First-principles data

We ran r2SCAN on Cd2Ge3O8 (C2/m) and found that its enthalpy of formation is -1.72 eV per atom.
We ran LDA on CuSbS (Pmn2_1) (remark: doubtful: it includes the strain energy of another functional's geometry) and found that its enthalpy of formation is -0.14 eV per atom.
When HfSnS2Se2 (Cm) is calculated with rVV10, the enthalpy of formation is -0.89 eV per atom.
We ran LDA on HfTiNi2Si2 (Amm2) (+3% biaxial strain in the (001) plane) (remark: doubtful: the average over energy may be far from the value at the Fermi level itself, and can even change the other way) and found that its density of electronic states g(E) within roughly 0.2 eV on either side of the Fermi level is 0.657 states/eV per atom.
When ZnGa2S2TeSe (P1) (+1.6% uniaxial strain along [001]) is calculated with RS-DDH, the strong-absorption edge at α = 10 × 10⁴ cm⁻¹ is 3.142 eV, the reflectivity at 589 nm is 22.35 %, the n at 589 nm is 2.793, the optical extinction coefficient at a wavelength of 589 nm is 0.000, the n at 193 nm is 2.460 and the optical extinction coefficient at a wavelength of 193 nm is 2.107.
We ran r2SCAN on ScAgCr2O8 (I-4m2) (at 12 GPa) and found that its mean atomic volume is 11.4 A^3/atom.
When Co3CuSn4 (P3m1) is calculated with optB86b-vdW, the calculated band gap is 0.00 eV.
When GaAlPAs (Pmm2) (-2% biaxial strain in the (001) plane) is calculated with PBEsol, the lowest ω_opt(Γ) (< 0 if imaginary) is 88.78 cm⁻¹, the mean clamped-ion dielectric constant is 10.28 and the polarization-averaged long-wavelength refractive index is 3.207.
We ran r2SCAN on Co2PdPtFe8 (C2/m) and found that its mean atomic volume is 12.4 A^3/atom.
We ran r2SCAN on V3B4 (Immm) (+3% uniaxial strain along [001], other dimensions held) and found that its density of electronic states g(E) within roughly 0.2 eV on either side of the Fermi level is 0.403 states/eV per atom and its uniaxial stress (tension positive) is 18.24 GPa.
When C2H5AsO2 (P1) (at 4 GPa) is calculated with LDA, the mean atomic volume is 8.3 A^3/atom.
We ran PBEsol on Ti3FeAl4 (P4/mmm) (on the lattice of Mn3FeAl4) and found that its density of electronic states g(E) within roughly 0.2 eV on either side of the Fermi level is 0.841 states/eV per atom.
We ran LDA on FeCoC (P2/m) (spins 90° spiral) and found that its calculated band gap is 0.00 eV.
We ran TASK on spinel ZnGa2O4 (Fd-3m) and found that its electron effective mass m* is 0.30 m_e.
We ran rVV10 on C6H4F8N2O6 (P-1) (at 1 GPa) (remark: doubtful) and found that its m_h* (harmonic average over directions) is 5.825 m_e.
When La3B2C2O2 (C2/m) is calculated with AM05, the density of electronic states g(E) within roughly 0.2 eV on either side of the Fermi level is 0.286 states/eV per atom.